* HgZn5Te6 (space group No. 6): DFT-PBEsol electron band mass 0.06 m_0
* W3MoS4Se4 (space group Pm), -1.5% uniaxial strain along [010]: r2SCAN+rVV10 (remark: doubtful) electron band mass 0.59 m_0
* LaAlNb2O8 (space group No. 8): DFT-PBE electron band mass 1.49 m_0
* InYSc2N4 (space group No. 25): DFT-PBE electron band mass 0.35 m_0
* Sb2STe2 (space group No. 160): GLLB-SC (remark: doubtful) electron band mass 0.18 m_0
* HfGeSi2O8 (space group No. 156): DFT-r2SCAN electron band mass 0.62 m_0
* Cd2Sc2AlGaO8 (space group Pm), on the lattice of Mg2Sc2AlGaO8: DFT-PBE electron band mass 0.45 m_0
* MgZn7O8 (space group No. 6), +1.6% (010) biaxial strain, out-of-plane dimension fixed: DFT-PBE electron band mass 0.17 m_0
* YAl3O6 (space group No. 12), -3.6% (001) biaxial strain, out-of-plane dimension fixed: GLLB-SC electron band mass 0.47 m_0
* Ti2SSe3, sheet: DFT-r2SCAN (remark: doubtful) electron band mass 0.92 m_0
* tetragonal gamma-lithium aluminate, +1.6% biaxial strain parallel to (001): DFT-r2SCAN electron band mass 0.48 m_0
* ZnBi2Te4, sheet, +2.4% biaxial strain in its plane: DFT (LDA) (remark: doubtful) electron band mass 0.23 m_0
* KBiHf2O6 (space group Amm2): DFT-r2SCAN electron band mass 1.14 m_0
* HfZrNi2Sn2 (space group No. 160), -1% [0001] uniaxial strain: DFT-PBE electron band mass 0.50 m_0
* Ba3Hf2SnO9 (space group No. 164): DFT-PBEsol electron band mass 0.70 m_0
* ScInN2 (space group No. 123), -1% [110] uniaxial strain: DFT-r2SCAN electron band mass 0.14 m_0